DFT results

HSE06 gives MoSi2-type Zr2Pd (I4/mmm) (r2SCAN-relaxed structure) an average Fermi velocity of 6.25 ×10⁵ m/s.
r²SCAN+rVV10//rev-vdW-DF2 predicts that AlCl adlayer on the Cu(111) surface (supercell area of 0.9 nm²) (remark: not checked against measurements; the surface itself rearranges; at best metastable in rev-vdW-DF2) has an E_ads per adsorbate at 13.3 nm⁻² (average, negative = bound) of -2.17 eV.